Calculations on OsTa6V [I4/mmm, No. 139] with DFT (r2SCAN) yield a magnitude of CQ(Os) of 38.7 MHz and a frequency of the uppermost Os NQR line of 19.3 MHz.
Calculations on Be2Ir [Cmcm, No. 63] with DFT (r2SCAN) yield an EFG tensor eigenvalue Vzz for Ir of 14.4 ×10²¹ V/m², an electric field gradient asymmetry η at the iridium nucleus of 0.93, a magnitude of CQ(Ir) of 284 MHz and a frequency of the uppermost Ir NQR line of 161 MHz.